Crystal & System & Theory & Remark & Reaction barrier referenced to the separately adsorbed reactants [eV] \\
\hline
cyclo[CCHCHCHCHCH]* + O* → cyclo[CCCHCHCHCH]* + OH* on Mo(110) & - & r2SCAN+rVV10//rev-vdW-DF2 & the same calculation in rev-vdW-DF2 missed its lab check & 1.69 \\
the reaction acac* + N2H4* → Hacac* + NH2NH* on Ru(10-11) & Hacac: acetylacetone (enol), acac: acetylacetonate & optB88-vdW//rev-vdW-DF2 & the same calculation in rev-vdW-DF2 missed its lab check; the barrier may be too low, as DFT didn't follow the whole path & 0.75 \\
the reaction Rh(cod)(Cp)* + O* → Rh(cyclo[CCHCHCHCH])(cod)* + OH* on Rh(111) precovered with 5.1 O per nm² & 1.57 nm² cell, cod: 1,5-cyclooctadiene & rev-vdW-DF2 & this method missed its lab check on clean surfaces' barriers; the barrier may be too high, as the path starts above the reactants' lowest state; a lower path, on which other bonds change too, may exist & 1.30 \\
surface reaction Me-amd(ads) + NH$_3$(ads) → HMe-amd(ads) + NH$_2$(ads) on Cu(111) & HMe-amd: N,N'-dimethylacetamidine, Me-amd: N,N'-dimethylacetamidinate & rev-vdW-DF2 & this method missed its lab check & 0.74 \\
reaction CoCl$_2$* + SiH$_3$* → CoCl* + SiH$_3$Cl* on the Co/Si-terminated CoSi(100) surface & - & RPBE//rev-vdW-DF2 & - & 0.75 \\
the reaction Ir(EtCp)(chd)* + O* → Ir(EtCp)* + cyclo[CH(O)CHCH2CH2CHCH]* on Ir(111) & chd: 1,3-cyclohexadiene & r2SCAN+rVV10//rev-vdW-DF2 & the same calculation in rev-vdW-DF2 missed its lab check; the path may rise further; only an estimate, as no saddle converged & 1.26 \\
TiI4(ad) + Al(CH3CH(CH2)CH3)3(ad) → TiI3(ad) + Al(CH3CH(CH2)CH3)3I(ad) on Al3Ti(110) (Al-terminated) & - & optB88-vdW//rev-vdW-DF2 & the same calculation in rev-vdW-DF2 missed its lab check & 0.09 \\
the reaction WOCl4* + SiH3* → WOCl3* + SiH3Cl* on W(110) & - & r2SCAN+rVV10//rev-vdW-DF2 & the same calculation in rev-vdW-DF2 missed its lab check & 0.73 \\